Formula, Symmetry, System, Functional, Result
Sc2BaSnO6 (scandium barium tin oxide), "R3, No. 146", lattice fixed to that of Sc2PbSnO6, DFT-r2SCAN, nearest-neighbor distance averaged over all atoms 2.100 Å; Ba-site bond length averaged over the 6 nearest neighbours 2.718 Å
Rb2CrBr4, I4/mmm, on the lattice of Rb2CrCl4, DFT-r2SCAN, nearest-neighbor distance averaged over all atoms 2.715 Å; d_avg (Br site to first-shell neighbours) 2.537 Å
Rb2CaZnF6 (rubidium calcium zinc fluoride), "Fm-3m, No. 225", lattice fixed to that of Rb2CaCdF6, DFT-r2SCAN, nearest-neighbor distance averaged over all atoms 2.335 Å; Zn-site bond length averaged over the 6 nearest neighbours 2.109 Å
BiK2S3SeY, "Pm, No. 6", lattice fixed to that of YTl2BiSeS3, DFT-r2SCAN, nearest-neighbor distance averaged over all atoms 2.900 Å; K-site bond length averaged over the 6 nearest neighbours 3.244 Å
O2SSeSnSr2, "Cm, No. 8", "(100) plane strained biaxially by +1%, remaining dimensions unchanged", DFT-r2SCAN, nearest-neighbor distance averaged over all atoms 2.329 Å; min. Sn–1NN distance 1.986 Å; longest Sn–neighbour distance in the first coordination sphere 1.988 Å
Ti2Pd2GeSi, R3m, "+2.4% biaxial strain in the (0001) plane, other dimensions held", DFT-r2SCAN, nearest-neighbor distance averaged over all atoms 2.557 Å; min. Pd–1NN distance 2.526 Å; longest Pd–neighbour distance in the first coordination sphere 2.609 Å
rock-salt TiN, Fm-3m, +3.6% shear strain between [001] and [110], DFT-r2SCAN, nearest-neighbor distance averaged over all atoms 2.116 Å; min. N–1NN distance 2.116 Å; longest N–neighbour distance in the first coordination sphere 2.117 Å
AlBiInSb, "Pmm2, No. 25", "(010) plane strained biaxially by -2.4%, remaining dimensions unchanged", DFT-r2SCAN, nearest-neighbor distance averaged over all atoms 2.710 Å; min. Al–1NN distance 2.657 Å; longest Al–neighbour distance in the first coordination sphere 2.725 Å
BaPdCuGa, R3m, "+3% biaxial strain in the (0001) plane, other dimensions held", DFT-r2SCAN, nearest-neighbor distance averaged over all atoms 2.742 Å; min. Pd–1NN distance 2.620 Å; longest Pd–neighbour distance in the first coordination sphere 2.687 Å
Ag2GeS3, "Cc, No. 9", "(010) plane strained biaxially by +1%, remaining dimensions unchanged", DFT-HSE06, nearest-neighbor distance averaged over all atoms 2.320 Å; min. Ge–1NN distance 2.176 Å; longest Ge–neighbour distance in the first coordination sphere 2.348 Å
YIn2AlN4 (yttrium indium aluminum nitride), "Cmmm, No. 65", lattice fixed to that of ScIn2AlN4, DFT-HSE06, nearest-neighbor distance averaged over all atoms 2.167 Å; Y-site bond length averaged over the 6 nearest neighbours 2.361 Å
Sc3S2 (scandium sulfide), "R-3m, No. 166", +2.25% [11-20]/[0001] shear strain, DFT-r2SCAN, nearest-neighbor distance averaged over all atoms 2.570 Å; min. S–1NN distance 2.569 Å; longest S–neighbour distance in the first coordination sphere 2.614 Å
S3SeV2, "Pm, No. 6", lattice fixed to that of Mo2S3Se, r2SCAN+D3(BJ), nearest-neighbor distance averaged over all atoms 2.372 Å; V-site bond length averaged over the 6 nearest neighbours 2.386 Å
VRuO4 (vanadium ruthenium oxide), "Cmmm, No. 65", lattice fixed to that of TaRuO4, DFT-r2SCAN, nearest-neighbor distance averaged over all atoms 1.993 Å; V-site bond length averaged over the 6 nearest neighbours 1.987 Å
intermetallic RhCu5, "Cmmm, No. 65", +5.4% [100]/[001] shear strain, DFT-r2SCAN, nearest-neighbor distance averaged over all atoms 2.506 Å; min. Rh–1NN distance 2.519 Å; longest Rh–neighbour distance in the first coordination sphere 2.659 Å
SeSn2Te, "Pmmn, No. 59", lattice fixed to that of Pb2SeTe, DFT-r2SCAN, nearest-neighbor distance averaged over all atoms 2.935 Å; Sn-site bond length averaged over the 6 nearest neighbours 3.200 Å
In3GaAlSb5 (indium gallium aluminum antimonide), "R3m, No. 160", +3% [0001]/[1-100] shear strain, DFT-r2SCAN, nearest-neighbor distance averaged over all atoms 2.730 Å; min. Sb–1NN distance 2.658 Å; longest Sb–neighbour distance in the first coordination sphere 2.841 Å
Pb2Sn2SSe3, Pmm2, "+1.5% uniaxial strain along [010], other dimensions held", DFT-r2SCAN, nearest-neighbor distance averaged over all atoms 2.903 Å; min. Se–1NN distance 2.914 Å; longest Se–neighbour distance in the first coordination sphere 3.239 Å
intermetallic WIr2Ga, "P4/mmm, No. 123", lattice fixed to that of TaIr2Ga, DFT-PBEsol, nearest-neighbor distance averaged over all atoms 2.669 Å; W-site bond length averaged over the 12 nearest neighbours 2.793 Å
AgHTe, "P2_1/m, No. 11", lattice fixed to that of NaHTe, DFT-PBEsol, nearest-neighbor distance averaged over all atoms 1.801 Å; Ag-site bond length averaged over the 10 nearest neighbours 2.935 Å
InAlSb2 (indium aluminum antimonide), "R3m, No. 160", "(0001) plane strained biaxially by +1.5%, remaining dimensions unchanged", DFT-r2SCAN, nearest-neighbor distance averaged over all atoms 2.738 Å; min. Sb–1NN distance 2.684 Å; longest Sb–neighbour distance in the first coordination sphere 2.854 Å
PtPdSe4, C2/m, "+1.5% biaxial strain in the (100) plane, other dimensions held", r2SCAN+D3(BJ), nearest-neighbor distance averaged over all atoms 2.527 Å; min. Pt–1NN distance 2.523 Å; longest Pt–neighbour distance in the first coordination sphere 2.528 Å
intermetallic Ta2CrTiMn2, "C2/m, No. 12", lattice fixed to that of Ta2CrMn2Co, DFT-r2SCAN, nearest-neighbor distance averaged over all atoms 2.484 Å; Ti-site bond length averaged over the 12 nearest neighbours 2.603 Å
YAu2Ge2, I4/mmm, on the lattice of YPd2Ge2, DFT-r2SCAN, nearest-neighbor distance averaged over all atoms 2.575 Å; Au-site bond length averaged over the 4 nearest neighbours 2.530 Å
Cr4Pd, Fmmm, on the lattice of V4Pd, DFT-PBEsol, nearest-neighbor distance averaged over all atoms 2.468 Å; Cr-site bond length averaged over the 14 nearest neighbours 2.739 Å
La4Ag2O (lanthanum silver oxide), "I4/mmm, No. 139", lattice fixed to that of La4Cu2O, DFT-PBEsol, nearest-neighbor distance averaged over all atoms 2.567 Å; Ag-site bond length averaged over the 5 nearest neighbours 2.995 Å
Ag2GeS2Te, "Cmc2_1, No. 36", +3% [010]/[001] shear strain, DFT-HSE06, nearest-neighbor distance averaged over all atoms 2.386 Å; min. S–1NN distance 2.195 Å; longest S–neighbour distance in the first coordination sphere 2.584 Å
CaRu3B2 (calcium ruthenium boride), "P6/mmm, No. 191", lattice fixed to that of CaCo3B2, DFT-r2SCAN, nearest-neighbor distance averaged over all atoms 2.144 Å; Ru-site bond length averaged over the 4 nearest neighbours 2.025 Å
BSi2P, I-42d, "+2.4% uniaxial strain along [100], other dimensions held", DFT-r2SCAN, nearest-neighbor distance averaged over all atoms 2.100 Å; min. Si–1NN distance 2.030 Å; longest Si–neighbour distance in the first coordination sphere 2.031 Å
Zr2Si2TeSe, P4mm, "+2% biaxial strain in the (110) plane, other dimensions held", DFT-r2SCAN, nearest-neighbor distance averaged over all atoms 2.736 Å; min. Zr–1NN distance 2.773 Å; longest Zr–neighbour distance in the first coordination sphere 2.970 Å
AsCuPtS2, "Cmc2_1, No. 36", lattice fixed to that of PtCuPS2, DFT-PBEsol, nearest-neighbor distance averaged over all atoms 2.238 Å; As-site bond length averaged over the 4 nearest neighbours 2.372 Å
AsLaO6Pt, "P312, No. 149", lattice fixed to that of LaPtSbO6, DFT-r2SCAN, nearest-neighbor distance averaged over all atoms 1.971 Å; As-site bond length averaged over the 6 nearest neighbours 1.883 Å